{"compound": "NaLiFe2F6", "space_group": "Amm2", "system": "spins alternating (100) planes", "method": "r²SCAN", "net magnetic moment μ [μB per atom]": 0.00}
{"compound": "C40 NbSi2", "space_group": "P6_422, #181", "experiment": "density = 5.45 g/cm³ (hexagonal), a = 4.797, c = 6.592 Å (CrSi2 type)", "method": "GGA-PBE", "mass density [g/cc]": 5.598, "⟨d_NN⟩ [Å]": 2.589, "lattice parameter a [Å]": 4.813, "lattice parameter c [Å]": 6.611, "mean distance d_avg of the 10 nearest atoms from the Nb site [Å]": 2.717}